## reaction SiN(CH3)2* → N(CH3)2* + Si* on Si-terminated MnP-type RhSi(011) (axes b < a < c)
rev-vdW-DF2 results
N–Si distance in the transition state, breaking bond: 2.41 angstrom
abs(ν_imag) at the TS, rigid slab: 72 cm^-1
Bader charge on the adsorbate in the transition state (net): -0.09 e
ZPE correction to the forward barrier: -0.02 eV

## gaseous TiHF, name: fluorohydridotitanium
binary-encounter-Bethe (BEB) theory on Hartree-Fock orbitals with an ωB97M-V threshold results
remark: not checked against measurements; Hartree-Fock's electronic state may differ from DFT's
50 eV total electron ionisation (EI) cross-section: 4.72 Å²
70 eV total electron ionisation (EI) cross-section: 5.09 Å²
100 eV total electron ionisation (EI) cross-section: 5.11 Å²
200 eV total electron ionisation (EI) cross-section: 4.34 Å²
500 eV total electron ionisation (EI) cross-section: 2.72 Å²
1000 eV total electron ionisation (EI) cross-section: 1.70 Å²

## gas-phase reaction BMe2(NHEt) → BHMe2 + HN=CHMe
CCSD(T)//PBE0-D3(BJ) results
remark: not checked against measurements
heat of reaction at 298 K (ΔH, negative if exothermic): 224.0 kJ/mol

## aqueous reaction of water with the GaP model cluster Ga(OH)2(H2O)-PH2 that breaks the Ga–P bond, 6 extra explicit H2O, pure water, hydrolysis reaction
ωB97M-V/C-PCM//B3LYP-D4 results
remark: this method missed its lab check; includes the metal's uptake of water; the metal may hold too few waters
G_rel of the reactant complex (RC) at 25 °C, with the infinitely separated reactants set to zero: -22.3 kJ/mol
Gibbs energy of the first transition state relative to the separated reactants (2 H transfers, 25 °C): 47.6 kJ/mol
Gibbs free energy of the intermediate (bond intact, no new ligand other than water on the metal) relative to the separated reactants at 25 °C: 19.9 kJ/mol
G_rel of the product complex (25 °C, reference: infinitely separated reactants): -20.5 kJ/mol

## α-cristobalite SiO2(101) with 4.9 single silanols per nm², reaction O-SiMe3* + Si2Cl6 → O-Si(SiCl3)Cl2* + SiMe3Cl (inhibitor's displacement; following O-H* + SiMe3(NMe2) → O-SiMe3* + HNMe2; the grafted Si is bonded to one O of the surface; SiCl3 = trichlorosilyl), 1.63 nm² cell
r2SCAN+rVV10 results
remark: not checked against measurements
binding energy before reaction (negative if bound): -0.64 eV
overall reaction energy, from separated reactants to separated products: -0.33 eV
reaction energy excluding product desorption (separated reactants to adsorbed products): -0.82 eV
desorption energy of the gaseous product: 0.49 eV

## Si cluster model Si(SiH3)2F-H undergoing Si-H oxidation by peroxyacetic acid in water, multistep oxidation in 1 M etchant with 3 extra explicit solvent waters
ωB97M-V/C-PCM//B3LYP-D4 results
remark: this method missed its lab check; the change with temperature is unreliable
decadic logarithm of the Eyring–Polanyi rate per bond in s⁻¹ at 80 °C with etchant at 1 mol dm⁻³: -4.0

## the gas-phase addition Ta((CH3)3CN)(N(CH3)2)3 + SiH4 → TaH(SiH3NC(CH3)3)(N(CH3)2)3
transition-state theory with Eckart tunneling on PW6B95-D3(BJ)//ωB97X-D3(BJ) results
remark: not checked against measurements; may be far slower at low pressure
log10 k at 100 °C (high-pressure limit, k in cm³ molecule⁻¹ s⁻¹): -20.1
log10 k at 200 °C (high-pressure limit, k in cm³ molecule⁻¹ s⁻¹): -18.8
log10 k at 300 °C (high-pressure limit, k in cm³ molecule⁻¹ s⁻¹): -18.0
log10 k at 400 °C (high-pressure limit, k in cm³ molecule⁻¹ s⁻¹): -17.3

## SiH/Mo(111), in-plane cell area 1.2 nm²
RPBE//rev-vdW-DF2 results
remark: lies above a mixture of thinner and denser layers in rev-vdW-DF2
mean formation energy per adsorbate at 3.3 per nm², against SiH4(g) and H2(g): -1.85 eV

## amorphous phase of In-Ga-Zn-O with 3:1:2 cation stoichiometry, O atom (bonded to 4 In; 3.37 Å from the defect) at an O vacancy holding one H (charge +1; as H on metal; the missing O was bonded to 3 In; nearest metals In at 2.0 Å, In at 2.0 Å, In at 2.2 Å, Ga at 3.5 Å and Zn at 3.7 Å)
r2SCAN results
remark: not checked against measurements; a learned potential made the glass; without the cell's charged background, about 0.2 eV higher per unit of positive charge; with the core hole its sign may differ
initial-state ΔBE(O 1s) vs. the O mean in the defect-free film: 0.51 eV
change in the atom's initial-state O 1s binding energy on introducing the defect: 0.17 eV

## the reaction SiBrCl3* → SiCl3* + Br* on Si-terminated tetragonal WSi2(112)
rev-vdW-DF2 results
remark: not checked against measurements
energy change of the surface reaction, each species adsorbed on its own: -1.60 eV

## unsupported (110) nanosheet of 6 cation layers taken from the Pbcn polymorph of SnO2 (isostructural with α-PbO2), pristine surface, indexed using lattice parameters 4.7, 5.7 and 5.2 Å
r2SCAN+rVV10 results
remark: not checked against measurements
interlayer separation Δz between cation planes 1 and 2 (plane 1 at the surface, two-face average): 3.627 angstrom
interlayer separation Δz between cation planes 2 and 3 (plane 1 at the surface, two-face average): 3.635 angstrom
interlayer separation Δz between cation planes 3 and 4 (plane 1 at the surface, two-face average): 3.643 angstrom

## fluorinated α-Al2O3(0001), with 10.2 F per nm², reaction Al(NH3)* + NH3(g) → Al(NH3)2* at a top Al atom (originally bonded to 3 F and 3 O), in a rebuilt form of the surface, 1.37 nm² cell
r2SCAN+rVV10 results
remark: not checked against measurements; a state may be metastable; the starting site has a lower form; the surface has many rebuilt forms, and lower ones may exist
ΔE_uptake of the ligand: -1.04 eV

## the gas-phase dissociation SiCl2(NH3)⁻ (in loosely held pieces) → SiCl(NH3)⁻ (as loosely held pieces) + Cl
ωB97M-V//ωB97X-D3(BJ) results
remark: not checked against measurements
dissociation energy D_0: 4.54 eV

## Si-terminated TiSi(210) (lattice constants b < c < a) with adsorbed SiClI3
optB88-vdW//rev-vdW-DF2 results
remark: the same calculation in rev-vdW-DF2 missed its lab check; an adsorbate has partly split; some starts fell apart, so it may be short-lived
E_ads (negative if bound): -2.46 eV
formation energy (gas-phase reference states: HCl, SiH4, HI, H2): -5.29 eV

## gaseous SnMe(NH2)3, name: triamido(methyl)tin
B2GP-PLYP-D3(BJ)//ωB97X-D3(BJ) results
remark: not checked against measurements; the ion is at best metastable
adiabatic EA: -0.18 eV
vertical electron detachment energy of the anion: 1.00 eV

## pristine (111) facet of Pt, ordered monolayer of the thiol C6H6S (R-SH → RS* + ½ H2, R = phenyl), 4.28 molecules per square nanometre, with 2 in the computational cell
BEEF-vdW on rev-vdW-DF2 geometries results
remark: this kind of calculation missed its lab check; such changes were mostly too negative
work function change upon coating: -2.05 eV